Computed values

* Rb2Ti6O13 (C2/m): r²SCANh volume 12.9 Å³ per atom
* AsInTe3 (R3m): rev-vdW-DF2 density 6.45 g/cm³, energy above competing phases 21 meV/atom
* GeIrNb (Pnma): DFT-PBEsol shear modulus 103 GPa, Young's modulus 271 GPa
* GaKTe2 (I-42d): HSE06+D3, of the electrons alone, at long wavelengths birefringence 0.122, refractive index 2.470